DFT results

We ran r2SCAN+rVV10 on SiH₂I₂ on Si(100)(2×1) with a single OH and a single H on each dimer, the OH groups aligned on one side of the row (coverage 0.85 per nm², intact) (remark: not checked against measurements) and found that its energy of adsorption, negative when adsorption is favorable is -0.51 eV.
We ran ωB97M-V/SMD//B3LYP-D4 on the third intermediate in the aqueous cleavage of the Hf-O bond of Hf(OH)3-OSi(OH)3 (a cluster model of a silicate of Hf) by HF2⁻ (3 further explicit waters, etchant at 1 mol/L, a path on which the metal first binds the new group; at this point: with the bond whole and a new group other than water on the metal) and found that its Wiberg bond index (WBI) for the Hf-O bond to the departing group is 0.28, its IAO charge on the central Hf atom is 1.78 e and its leaving-oxygen IAO charge is -0.87 e.
We ran scalar-relativistic MP2 on the ruthenium–iodine neutral-atom pair in isolation (lowest electronic state found, relative to the separate atoms) (remark: not checked against measurements) and found that its two-body interaction energy at 0.8 Å separation is 651.5 eV, its two-body interaction energy at 0.9 Å separation is 411.6 eV, its two-body interaction energy at 1 Å separation is 266.8 eV, its two-body interaction energy at 1.1 Å separation is 174.0 eV, its two-body interaction energy at 1.2 Å separation is 112.7 eV and its two-body interaction energy at 1.3 Å separation is 72.43 eV.
We ran RPBE on LaOs₂Si₂ (I4/mmm, no. 139) (remark: not checked against measurements) and found that its G/A (ballistic) across (001) is 0.629 ×10¹⁵ S/m², its G/A (ballistic) across (100) is 0.408 ×10¹⁵ S/m², its G/A (ballistic) across (110) is 0.413 ×10¹⁵ S/m², its G/A (ballistic) across (101) is 0.456 ×10¹⁵ S/m², its G/A (ballistic) across (111) is 0.420 ×10¹⁵ S/m² and its direction-averaged specific Sharvin conductance is 0.494 ×10¹⁵ S/m².
We ran DD-RSH-CAM on interstitial F in 2H-WS2 (P63/mmc) (remark: a lower state may be missing; a further charge may be stable; this method missed its lab check) and found that its max. stable charge state q is 1 e and its lowest stable charge state q is -1 e.
We ran ωB97M-V//ωB97X-D3(BJ) on the gas-phase ion-pair formation e⁻ + Ru(tBu-dad) → Ru⁺ + tBu-dad⁻ + e⁻ (tBu-dad: 1,4-di-tert-butyl-1,4-diazabutadiene) (remark: not checked against measurements; far from the other functionals; a ground state's spin is unsure; an atom's spin-orbit lowering may be too small) and found that its thermochemical threshold at 0 K is 9.01 eV.
We ran PBEsol ΔSCF on r2SCAN+rVV10 geometries on a Cl atom (bonded to Ti, and to Hf of the surface; one of 3 alike) of intact adsorbed TiCl4 on clean (1̄11)-oriented monoclinic HfO₂ surface (coverage 0.76 per nm²) (remark: its lab check passed, but had no case like this) and found that its Cl 2p3/2 XPS peak position on a binding-energy scale zeroed at the adsorbate-free surface's vacuum level and calibrated with one measured line is 204.25 eV.
We ran DFT (PBEsol) on hcp Ru(0001) / 3.5 N atoms nm⁻² / hcp Ru(0001) (listed from the bottom up, close-packed rows parallel) (remark: the same calculation in r2SCAN missed its lab check; an idealized interface) and found that its smallest work of separation among the possible fracture planes is 4.65 J m⁻².
We ran scalar-relativistic r2SCAN on the nickel–iodine neutral-atom pair in isolation (lowest electronic state found, spin-unrestricted) and found that its ⟨S²⟩ at 0.3 Å is 3.75, its ⟨S²⟩ at 0.35 Å is 1.75, its ⟨S²⟩ at 0.4 Å is 0.75, its ⟨S²⟩ at 0.45 Å is 0.76, its ⟨S²⟩ at 0.5 Å is 0.76 and its ⟨S²⟩ at 0.6 Å is 0.76.
When adsorbed IrO on Ir(111) is calculated with optB88-vdW//rev-vdW-DF2 (remark: the same calculation in rev-vdW-DF2 missed its lab check), the energy of formation from Ir(s), H₂O(g) and H₂(g) is 1.15 eV.
When an isolated pair of neutral Cl and Zr atoms (lowest electronic state found, relative to the separate atoms) is calculated with scalar-relativistic CCSD(T) (remark: not checked against measurements), the two-body interaction energy at 1.4 Å separation is 21.37 eV, the two-body interaction energy at 1.5 Å separation is 12.49 eV and the two-body interaction energy at 1.6 Å separation is 6.404 eV.
We ran r2SCAN+rVV10 on polar Pca2₁ Hf₀.₅Zr₀.₅O₂ containing Fe on 12.5% of cation sites together with compensating O-site vacancies on 3.12% of O sites (stress-free, one quasi-random Hf14Zr14Fe4O62 cell) (remark: not checked against measurements) and found that its bulk modulus (Voigt–Reuss–Hill average) is 184 GPa and its VRH shear modulus is 87 GPa.
When layered h-AlN (constrained flat) with 16.7% B on the cation sublattice and the dopants successively filling adjacent c-planes (stress-free, Al40B8N48 cell) is calculated with r2SCAN+rVV10 (remark: not checked against measurements), the energy above the wurtzite phase is 372.8 meV per formula unit.
We ran RPBE at r2SCAN's lattice on the H-F pair (Hᵢ–F_O) in monoclinic zirconia (P2₁/c, no. 14) (charge 0, at a 3-fold site of O, C1 symmetry, local vibrational mode: the 3rd highest of 3) and found that its harmonic mode frequency ω (72-site supercell, Brillouin zone sampled at one point) is 931 cm^-1.
When the pre-reaction complex of the gas-phase insertion WO₂Cl₂ + SiF₂ → WO₂(SiClF₂)Cl (singlet) is calculated with ωB97M-V//ωB97X-D3(BJ) (remark: not checked against measurements), the ΔH(298 K) relative to separated reactants is -41.4 kJ/mol.
When an O atom (bonded to 1 In and 2 Ga; 3.89 Å from the defect) at an O vacancy holding one H (charge -1; as H on metal; the missing O was bonded to 1 In, 1 Ga and 2 Zn; nearest metals Zn at 1.6 Å, Zn at 1.9 Å, Ga at 2.2 Å, In at 2.6 Å and Ga at 3.0 Å) in InGaZnO₄ quenched into the amorphous state at 3 K ps⁻¹ is calculated with LAK on r2SCAN geometries (remark: such values missed their lab check; a learned potential made the glass; metals trap two of the electrons, and in HSE06 such forms are almost never as stable as charge +1), the oxygen-17 quadrupolar coupling C_Q is 4.07 MHz.
We ran r2SCAN-D4//ωB97X-D3(BJ) on the gas-phase dissociative ionization e⁻ + HfMe → Hf + CH3⁺ + 2 e⁻ (remark: not checked against measurements; an atom's spin-orbit lowering may be too small) and found that its thermochemical threshold at 0 K is 13.05 eV.
We ran HSE06 hybrid DFT on the vacancy-Al pair (V_O–Al_Hf) in ordered Hf₀.₅Zr₀.₅O₂ (Pc, no. 7) (polar orthorhombic phase, Hf and Zr in alternate (001) planes, charge 0, spin 1/2, on the O site with 2 Hf and 2 Zr at a mean 2.19 Å, about C1 symmetry, nucleus: O with 2 Zr at 2.04 to 2.12 Å and 1 Hf at 2.14 Å, 5.13 Å from the atom with the most spin) and found that its p contribution to the site's PAW-sphere spin magnetisation is 0.007 electrons.
When YRhGe (Pnma, no. 62) (r2SCAN structure, axes b < a < c) is calculated with HSE06 hybrid DFT, the G/A (ballistic) across (001) is 0.245 ×10¹⁵ S/m², the G/A (ballistic) across (100) is 0.251 ×10¹⁵ S/m², the G/A (ballistic) across (010) is 0.349 ×10¹⁵ S/m², the G/A (ballistic) across (110) is 0.328 ×10¹⁵ S/m², the G/A (ballistic) across (101) is 0.263 ×10¹⁵ S/m² and the G/A (ballistic) across (011) is 0.346 ×10¹⁵ S/m².
When gaseous CuCp(N2) (name: (cyclopentadienyl)(dinitrogen)copper) is calculated with r2SCAN-D4//ωB97X-D3(BJ) (remark: not checked against measurements), the vertical ionization potential is 7.76 eV.
We ran rev-vdW-DF2 on BHI2 adsorbed on Cu(111) (remark: some starts fell apart, so it may be short-lived) and found that its adsorption-induced change in zero-point energy is 0.01 eV, its net Bader charge of the adsorbate is 0.10 e, its work function change upon adsorption at one adsorbate per 0.9 nm² is -0.84 eV and its largest harmonic frequency of the adsorbed species is 2631 cm^-1.
When AlCl₃ adsorption on AlN(101̄0) bearing Al–OH and N–H terminations, one per top atom (coverage 1.08 per nm², intact) is calculated with RPBE-D3//r2SCAN+rVV10 (remark: not checked against measurements; the surface is metastable, as it has a lower form; a bond of the surface opens), the adsorption energy relative to ½ Al₂Cl₆ is -1.31 eV.
We ran r2SCAN+rVV10 on the reaction B-N + HF → B-F + H-N of one molecule with one B-N bond in amorphous SiBCN with 8% H (modelled as Si28B24N54C8H10) (at one 1.43 Å bond picked as typical, with the attacked B bonded to 3 N, and the leaving N to 3 B at angles of 111° and 123° to the bond) (remark: the glass is a bond-switching model; this glass's gap and easiest reactions may be those of defects) and found that its zero-point shift in the energy of the molecular precursor state at the bond (free gas and empty glass as reference) is 0.06 eV.
We ran transition-state theory on optB88-vdW//r2SCAN+rVV10 on the reaction Ru(chd)(CO)3 → Ru(chd)(CO)2* + CO (Ru(chd)(CO)3 = tricarbonyl(1,3-cyclohexadiene)ruthenium) on non-crystalline Al₂O₃ with 7.2 surface OH groups per square nanometer (1.11 nm² cell, gas at 10 Pa) (remark: r2SCAN+rVV10 missed its lab check on sticking probabilities; one patch of a glass that a learned potential made; other bonds change too; the slab has a lower form) and found that its Arrhenius activation energy for reaction from the adsorbed state (250 °C) is 1.44 eV, its log10 of the first-order rate constant for reaction of the adsorbed species, in s⁻¹, at 250 °C is -0.4, its log10 of the reverse rate constant in s⁻¹ at 250 °C is 7.4 and its log10 of the reaction probability at 250 °C is -9.4.
We ran RPBE + a wind-force scattering model on the jump of one solute Rh atom into a neighboring Mo vacancy in Mo (Im-3m) (2.73 Å jump with fractional vector 0.5, 0.5, 0.5) (remark: the same calculation in r2SCAN missed its lab check; its sign is often wrong in transition metals) and found that its wind effective charge–resistivity product K for current along the hop direction (negative if the atom is pushed with the electrons) is -213 micro-ohm cm.
We ran r2SCAN-D4//ωB97X-D3(BJ) on the gas-phase dissociative ionization e⁻ + Ru(CO)3(py) → Ru(CO)2(py) + CO⁺ + 2 e⁻ (py: pyridine) (remark: not checked against measurements) and found that its thermochemical threshold at 0 K is 15.79 eV.
We ran a collision-limit estimate on PBE0-D3(BJ) with Lindemann falloff on the gas-phase reaction Al(CH3CH(CH2)CH3)2(iPr-amd) → Al(CH3CH(CH2)CH3)(iPr-amd) + CH3CH(CH2)CH3 (iPr-amd: N,N'-diisopropylacetamidinate) (remark: not checked against measurements) and found that its log₁₀ kub (s⁻¹), upper bound at T = 300 °C and p(N₂) = 100 Pa is -8.6.
When TiI₄ adsorbed on the Si-terminated (111) face of C54-type TiSi₂ after preadsorption of 10.3 Cl atoms per nm² (1.36 nm² cell) is calculated with RPBE//rev-vdW-DF2 (remark: the same calculation in rev-vdW-DF2 missed its lab check on clean surfaces; the surface itself rearranges; the layer rearranges into a lower form than its reference; it may split as it lands; the layer has a lower arrangement that the search missed; may include a further rebuilding of the surface), the Ead (negative = bound) is 0.31 eV.
We ran harmonic transition-state theory on rev-vdW-DF2 on the reaction SiH2Cl2* → SiHCl2* + H* on Si-terminated MnP-type RhSi(011) (axes b < a < c) (remark: this method missed its lab check on barriers) and found that its log10 of the forward rate constant in s⁻¹ at 200 °C is 12.0, its log10 of the forward rate constant in s⁻¹ at 300 °C is 11.9, its log10 of the forward rate constant in s⁻¹ at 400 °C is 11.9, its log10 of the reverse reaction rate per site in s⁻¹ at unit coverages and 300 °C is 1.8 and its reactive sticking coefficient at 300 °C (log10) is -0.3.
We ran HISS on interstitial H near the interface of amorphous Al2O3 on amorphous In3GaZn2O8 (0.5 Å into the amorphous Al2O3 from interface 2, bonded to 1 O at charge +1, bonded to 1 In + 1 Zn at charge -1) (remark: one site in one model; shallow levels aren't counted; its depth differs with its charge) and found that its charge state stable throughout the band gap of amorphous In₃GaZn₂O₈ is 1 e.
We ran DFT (PBEsol) on the band of the rock of CH3 bonded to Si (mixed with the symmetric Si-O stretch of O bonded to two Si; the 2nd highest in wavenumber of 3 such; 2 modes per cell) at the reacting site after the step O-H* + O-SiMe2(NMe2)* → (O)2SiMe2* + HNMe2 (earlier: SiMe2(NMe2)2 binds at O-H and loses NMe2 as HNMe2) on amorphous SiO₂ surface carrying 4.1 × 10¹⁴ OH/cm² (1.5 nm² cell) (remark: not checked against measurements; one small patch, and a learned potential made the glass; the product may have lower forms; rough, from few k-points) and found that its IIR per cell (in-plane, x + y) is 110 km/mol.
We ran r2SCAN meta-GGA on a peroxide defect formed by hole self-trapping (charge state +2) in a-In₂O₃ (on atoms within a few Å of an O site at the top of the valence band, originally bonded to In at 2.03 Å, In at 2.07 Å, In at 2.07 Å) (remark: a learned potential made the glass; not checked against measurements, and a related check on crystals missed; a single hole may be bound too weakly; one site in one model; the holes would rather be in the valence band) and found that its effective Hubbard correlation energy U of the defect is -0.46 eV.